Simulation summary

gas-phase protolysis Cu(acac)2 + H2O2 → Cu(acac)(OOH) + Hacac, Hacac: acetylacetone (enol), acac: acetylacetonate by ωB97X-D3(BJ) -> internuclear separation of the reacting Cu–O bond in the first reactant 1.92 Å, Mayer bond index for the Cu-O bond that reacts in the first reactant 1.16, Hirshfeld charge of Cu in the first reactant 0.65 e, reacting H-O bond distance in reactant 2 0.97 Å, H–O Mayer bond order in the second reactant (reacting bond) 0.98
the gas-phase protolysis Cu(P(CH3)3)(acac) + HCOOH → Cu(P(CH3)3)(HCOO) + Hacac, Hacac: acetylacetone (enol), acac: acetylacetonate by ωB97X-D3(BJ) -> internuclear separation of the reacting Cu–O bond in the first reactant 1.99 Å, Mayer bond index for the Cu-O bond that reacts in the first reactant 0.83, Hirshfeld charge of Cu in the first reactant 0.29 e, reacting H-O bond distance in reactant 2 0.97 Å, H–O Mayer bond order in the second reactant (reacting bond) 0.95
transition state of the gas-phase ligand exchange Cu(dmap)2 + AlH(CH3)2 → CuH(dmap) + Al(dmap)(CH3)2, doublet path, step 2 of 2; dmap: 1-dimethylamino-2-propoxide by ωB97X-D3(BJ) -> scissile Cu–O bond distance 2.08 Å, MBO(Cu–O) for the bond broken during the reaction 0.29, scissile Al–H bond distance 2.89 Å, MBO(Al–H) for the bond broken during the reaction 0.00, d(Cu–H) for the bond formed by the reaction 1.55 Å, MBO(Cu–H) for the bond formed during the reaction 0.89
the product complex of the gas-phase protolysis Cu(P(CH3)3)(acac) + HCl → Cu(P(CH3)3)Cl + Hacac, singlet; Hacac: acetylacetone (enol), acac: acetylacetonate by ωB97X-D3(BJ) -> scissile Cu–O bond distance 3.76 Å, MBO(Cu–O) for the bond broken during the reaction 0.00, scissile H–Cl bond distance 5.37 Å, MBO(H–Cl) for the bond broken during the reaction 0.00, d(Cu–Cl) for the bond formed by the reaction 2.14 Å, MBO(Cu–Cl) for the bond formed during the reaction 0.88